Simulation summary

- FeCo2In4 in I4/mmm: MACE-MPA-0 (machine-learned potential) B_0 94 GPa
- Ti3ZnGa3Ge2 in P-62m: PBEsol B_0 119 GPa
- Ga2AlPN2 in Imm2: PBEsol B_0 140 GPa
- Y3InN in Pm-3m: AM05 B_0 91 GPa
- Hf2Ta2CN3 in P4mm: PBEsol B_0 307 GPa
- Zn2SnSiSb4 in I-4: PET-MAD-S 1.6 (machine-learned potential) B_0 49 GPa
- CdHg3Zn2Se6 in Cm: PET-OMAD-S (machine-learned potential) B_0 53 GPa
- Rb2MgGeTe4 in I-42m: PET-OMAD-S (machine-learned potential) B_0 18 GPa
- Ru2Rh4InGa5 in I4/mmm: PBEsol B_0 209 GPa
- La6Ga2NO in Fm-3m: r2SCAN B_0 72 GPa
- Sr2AgAuO4 in C2/m: r2SCAN B_0 93 GPa
- HfSn3S6Se2 in R-3m: PBEsol B_0 39 GPa
- Sc3HfSb2C2 in P3m1: PBEsol B_0 115 GPa
- PdCu2Sn4 in R-3m: HSE06 B_0 81 GPa
- Nb2MoRu in Fm-3m: PBEsol B_0 249 GPa
- Ta3Cu in Pm-3n: r2SCAN B_0 198 GPa
- Zr2TaRu6Zn3 in Cmmm: PET-OMAD-S (machine-learned potential) B_0 200 GPa
- Ti4NiPt3Ge4 in P-43m: PBEsol B_0 165 GPa
- RbIn2ClBr2 in I4/mmm: HSE06 B_0 16 GPa
- La2Cu4Zn3Hg in C222: PET-OMat-S (machine-learned potential) B_0 73 GPa
- α-cadmium sulfate in Pmn21: PET-OMAD-S (machine-learned potential) B_0 59 GPa
- Ba2MgSeO6 in Fm-3m: PET-OMAD-S (machine-learned potential) B_0 127 GPa
- Cs3At2IBr3Cl3 in Cm: PBEsol B_0 11 GPa
- TaNbAs2 in Pc: PBEsol B_0 185 GPa
- MgCd2Sc6In3 in C2/m: PET-OMat-S (machine-learned potential) B_0 64 GPa
- GaBr2I in P-1: PET-MAD-S 1.6+D3(BJ) (machine-learned potential) B_0 9 GPa
- hR24-WB3 in R-3m: HSE06 B_0 309 GPa
- Ti2MoCr in Fm-3m: PBEsol (remark: not the ground state) B_0 148 GPa
- TiAuIn in F-43m: LDA B_0 131 GPa
- KBC in P-6m2: PBEsol B_0 126 GPa
- SrCaMgN6C6O6 in R3: HISS B_0 74 GPa
- Au2HgSiS3Se in Cm: PBEsol (remark: doubtful: it relaxed to a cell whose proportions differ from the given one's by over 8%) B_0 33 GPa